Simulation summary

compound & space group & system & functional & mean distance from C to 3 C neighbours (for the defect's C) [Å] & bond length F-Si (at the defect) [Å] \\
\hline
4H-SiC & P63mc & C on Si's site next to F on C's site, 4H polytype, charge 0, Cs symmetry & HSE06 at r²SCAN's lattice & 1.569 & 1.616 \\